Simulation summary

* Ga4CdSb4Se (R3m), V_Ga, site 3a at 0 0 0.4: r²SCAN+rVV10 with HSE06 band edges (remark: further charges may be stable) transition level ε(2−/3−) measured from the VBM 0.77 eV, transition level ε(2−/3−) measured down from the CBM 0.03 eV